First-principles data

At the ωB97M-V/C-PCM//B3LYP-D4 with no outer waters level, the aqueous equilibrium [NbO(OH)4(H2O)]⁻ + C4H6O6 ⇌ [NbO(C4H4O6)(OH)2]⁻ + 3 H2O (ligand, in any protonation state: L-tartrate) (remark: not checked against measurements, and ωB97M-V/SMD's mean absolute error on binding constants is 8.1 log units) shows a decimal logarithm of the equilibrium constant K at 25 °C of 14.6.
According to ωB97M-V/SMD//B3LYP-D4 with no outer waters, the uptake of one C₆H₈O₇ molecule by [Ti(OH)₄(H₂O)₂](aq) to produce [Ti(C₆H₅O₇)(OH)(H₂O)₂](aq) with loss of 3 H₂O (ligand, in any protonation state: citrate) (remark: not checked against measurements, and ωB97M-V/SMD's mean absolute error on binding constants is 8.1 log units) has a decimal logarithm of the equilibrium constant K at 25 °C of 13.1 and a ΔrG⦵(25 °C) of -74.6 kJ/mol.
At the ωB97M-V/SMD//B3LYP-D4 with 12 explicit outer waters plus a DLPNO-CCSD(T) correction found without them level, the formation of [Sn(SO₄)(OH)₂(H₂O)₃] from [Sn(OH)₄(H₂O)₂], HSO₄⁻ and H⁺ in aqueous solution with release of H₂O (ligand, in any protonation state: sulfate) (remark: not checked against measurements, and ωB97M-V/SMD's mean absolute error on binding constants is 1.8 log units) shows a decimal logarithm of the equilibrium constant K at 25 °C of 5.3.
At the PBE0-D3(BJ)/SMD//B3LYP-D4 with no outer waters level, the uptake of one C₂H₅NO₂ molecule by [WO₂(OH)₂(H₂O)₂](aq) to produce [WO₂(C₂H₄NO₂)(OH)(H₂O)](aq) with loss of 2 H₂O (ligand, in any protonation state: glycinate) (remark: not checked against measurements, and ωB97M-V/SMD's mean absolute error on binding constants is 8.1 log units) shows a decimal logarithm of the equilibrium constant K at 25 °C of 4.5.
At the PBE0-D3(BJ)/SMD//B3LYP-D4 with no outer waters level, the ligand substitution [Zr(OH)₂(H₂O)₆]²⁺ + C₃H₄O₄ ⇄ [Zr(C₃H₃O₄)(OH)(H₂O)₅]²⁺ + 2 H₂O in aqueous medium (ligand, in any protonation state: malonate) (remark: not checked against measurements, and ωB97M-V/SMD's mean absolute error on binding constants is 8.1 log units) shows a decimal logarithm of the equilibrium constant K at 25 °C of 4.8.
At the ωB97M-V/SMD//B3LYP-D4 with 12 explicit outer waters level, the ligand exchange [Si(C₆H₄O₂)₂(OH)₂]²⁻ + C₆H₆O₂ → [Si(C₆H₄O₂)₃]²⁻ + 2 H₂O in water (ligand, in any protonation state: catecholate) (remark: not checked against measurements, and ωB97M-V/SMD's mean absolute error on binding constants is 1.8 log units) shows a decimal logarithm of the equilibrium constant K at 25 °C of 9.3 and a ΔrG⦵(25 °C) of -53.2 kJ/mol.
According to r2SCAN-D4/SMD//B3LYP-D4 with 12 explicit outer waters, the uptake of one C₄H₄O₄ molecule by [TaO(OH)₃(H₂O)₂](aq) to produce [Ta(C₄H₂O₄)(OH)₃(H₂O)](aq) with loss of 2 H₂O (ligand, in any protonation state: maleate) (remark: not checked against measurements, and ωB97M-V/SMD's mean absolute error on binding constants is 1.8 log units) has a decimal logarithm of the equilibrium constant K at 25 °C of 2.8.
At the PBE0-D3(BJ)/SMD//B3LYP-D4 with no outer waters level, [Zr(OH)₄(H₂O)₂](aq) + CH₄N₂O(aq) = [Zr(CH₄N₂O)(OH)₄(H₂O)](aq) + H₂O (ligand, in any protonation state: urea) (remark: not checked against measurements, and ωB97M-V/SMD's mean absolute error on binding constants is 8.1 log units) shows a decimal logarithm of the equilibrium constant K at 25 °C of 1.3.
According to PBE0-D3(BJ)/SMD//B3LYP-D4 with 12 explicit outer waters, the ligand-exchange equilibrium [SiO(OH)₃]⁻ + C₄H₆O₆ ⇌ [Si(C₄H₄O₆)(OH)₃]⁻ + H₂O in water (ligand, in any protonation state: L-tartrate) (remark: not checked against measurements, and ωB97M-V/SMD's mean absolute error on binding constants is 1.8 log units) has a decimal logarithm of the equilibrium constant K at 25 °C of 3.8.
At the PBE0-D3(BJ)/SMD//B3LYP-D4 with no outer waters level, the uptake of one C₂H₅NO₂ molecule by [Ti(OH)₄(H₂O)₂](aq) to produce [Ti(C₂H₄NO₂)(OH)₃(H₂O)](aq) with loss of 2 H₂O (ligand, in any protonation state: glycinate) (remark: not checked against measurements, and ωB97M-V/SMD's mean absolute error on binding constants is 8.1 log units) shows a decimal logarithm of the equilibrium constant K at 25 °C of 9.2.
At the PBE0-D3(BJ)/SMD//B3LYP-D4 with no outer waters level, the ligand-exchange equilibrium [TaF₄(OH)₂]⁻ + HF ⇌ [TaF₅(OH)]⁻ + H₂O in water (remark: not checked against measurements, and ωB97M-V/SMD's mean absolute error on binding constants is 8.1 log units) shows a decimal logarithm of the equilibrium constant K at 25 °C of 7.7.
At the r2SCAN-D4/SMD//B3LYP-D4 with 12 explicit outer waters level, the aqueous equilibrium [WO2(H3SiO4)(OH)(H2O)2] + H4SiO4 ⇌ [WO2(H3SiO4)2(H2O)2] + H2O (ligand, in any protonation state: silicate) (remark: not checked against measurements, and ωB97M-V/SMD's mean absolute error on binding constants is 1.8 log units) shows a decimal logarithm of the equilibrium constant K at 25 °C of -1.1.
At the LC-ωPBE-D3(BJ)/SMD//B3LYP-D4 with no outer waters level, [TaO(C₂H₄NO₂)(OH)₂(H₂O)](aq) + C₂H₅NO₂(aq) = [TaO(C₂H₄NO₂)₂(OH)(H₂O)](aq) + H₂O (ligand, in any protonation state: glycinate) (remark: not checked against measurements, and ωB97M-V/SMD's mean absolute error on binding constants is 8.1 log units) shows a decimal logarithm of the equilibrium constant K at 25 °C of 2.5.
At the DLPNO-CCSD(T)/CBS//B3LYP-D4 plus ωB97M-V/SMD solvation with no outer waters level, [GeF₃(OH)(H₂O)₂](aq) + HF(aq) = [GeF₄(H₂O)₂](aq) + H₂O (remark: not checked against measurements, and ωB97M-V/SMD's mean absolute error on binding constants is 8.1 log units) shows a decimal logarithm of the equilibrium constant K at 25 °C of 5.7.
According to ωB97M-V/C-PCM//B3LYP-D4 with no outer waters, the reaction [Sn(OH)₆]²⁻ + C₂H₄O₂ ⇌ [Sn(C₂H₃O₂)(OH)₅]²⁻ + H₂O in aqueous solution (ligand, in any protonation state: acetate) (remark: not checked against measurements, and ωB97M-V/SMD's mean absolute error on binding constants is 8.1 log units) has a decimal logarithm of the equilibrium constant K at 25 °C of 6.9.
At the PBE0-D3(BJ)/SMD//B3LYP-D4 with 12 explicit outer waters level, the aqueous equilibrium [MoO4]²⁻ + H2O2 ⇌ [MoO3(O2)]²⁻ + H2O (ligand, in any protonation state: peroxide) (remark: not checked against measurements, and ωB97M-V/SMD's mean absolute error on binding constants is 1.8 log units) shows a decimal logarithm of the equilibrium constant K at 25 °C of -0.3.
According to DLPNO-CCSD(T)/CBS//B3LYP-D4 plus ωB97M-V/SMD solvation with no outer waters, the reaction [GeF(OH)₅]²⁻ + HF ⇌ [GeF₂(OH)₄]²⁻ + H₂O in aqueous solution (remark: not checked against measurements, and ωB97M-V/SMD's mean absolute error on binding constants is 8.1 log units) has a decimal logarithm of the equilibrium constant K at 25 °C of 10.4.
According to ωB97M-V/SMD//B3LYP-D4 with no outer waters, the reaction of [VO₂(H₂O)₄]⁺ with C₃H₄O₄ in water to give [VO₂(C₃H₄O₄)(H₂O)₃]⁺ and H₂O (ligand, in any protonation state: malonate) (remark: not checked against measurements, and ωB97M-V/SMD's mean absolute error on binding constants is 8.1 log units) has a decimal logarithm of the equilibrium constant K at 25 °C of -1.2 and a ΔrG⦵(25 °C) of 6.7 kJ/mol.
At the ωB97M-V/SMD//B3LYP-D4 with 12 explicit outer waters plus a DLPNO-CCSD(T) correction found without them level, the ligand exchange [TiCl₃(OH)(H₂O)₂] + Cl⁻ + H⁺ ⇌ [TiCl₄(H₂O)₂] + H₂O in water (remark: not checked against measurements, and ωB97M-V/SMD's mean absolute error on binding constants is 1.8 log units) shows a decimal logarithm of the equilibrium constant K at 25 °C of -5.0.
At the ωB97M-V/SMD//B3LYP-D4 with no outer waters level, the reaction [WO₃F(OH)]²⁻ + HF ⇌ [WO₂F₂(OH)₂]²⁻ in aqueous solution (remark: not checked against measurements, and ωB97M-V/SMD's mean absolute error on binding constants is 8.1 log units) shows a decimal logarithm of the equilibrium constant K at 25 °C of 8.8 and a ΔrG⦵(25 °C) of -50.5 kJ/mol.
According to r2SCAN-D4/SMD//B3LYP-D4 with no outer waters, [WO(O₂)₂(H₂O)₂](aq) + H₂O₂(aq) = [WO(HO₂)(H₂O₂)(O₂)(OH)](aq) + H₂O (ligand, in any protonation state: peroxide) (remark: not checked against measurements, and ωB97M-V/SMD's mean absolute error on binding constants is 8.1 log units) has a decimal logarithm of the equilibrium constant K at 25 °C of -5.0.
According to LC-ωPBE-D3(BJ)/SMD//B3LYP-D4 with no outer waters and a literature proton hydration energy, the ligand exchange [MoOCl₂(H₂O)₃] + Cl⁻ + H⁺ ⇌ [MoCl₃(OH)(H₂O)₂] + H₂O in water (remark: not checked against measurements, and ωB97M-V/SMD's mean absolute error on binding constants is 8.1 log units) has a decimal logarithm of the equilibrium constant K at 25 °C of 8.2.
At the ωB97M-V/SMD//B3LYP-D4 with 12 explicit outer waters plus a DLPNO-CCSD(T) correction found without them level, the ligand exchange [PtCl₃(OH)(H₂O)₂] + Cl⁻ + H⁺ ⇌ [PtCl₄(H₂O)₂] + H₂O in water (remark: not checked against measurements, and ωB97M-V/SMD's mean absolute error on binding constants is 1.8 log units) shows a decimal logarithm of the equilibrium constant K at 25 °C of 6.0.
At the LC-ωPBE-D3(BJ)/SMD//B3LYP-D4 with no outer waters level, the uptake of one C₄H₇NO₄ molecule by [TaO(OH)₃(H₂O)₂](aq) to produce [Ta(C₄H₅NO₄)(OH)₃](aq) with loss of 3 H₂O (ligand, in any protonation state: iminodiacetate) (remark: not checked against measurements, and ωB97M-V/SMD's mean absolute error on binding constants is 8.1 log units) shows a decimal logarithm of the equilibrium constant K at 25 °C of 15.9.